1. O vacancy with added H near the interface of Al2O3 on InP(001) terminated by In, 0.1 Å into the amorphous Al2O3 from interface 1, the upper cation-terminated (001) face of InP against Al2O3: r2SCAN (remark: one site in one model; includes a wider rearrangement of the stack; the passivant doesn't stay bonded at the defect; a nearby site is lower; a lower state of another sort isn't counted; not checked against measurements) binding energy of H relative to an interstitial H 4.4 Å into the amorphous Al2O3, EF at the InP midgap (positive = bound) -0.24 eV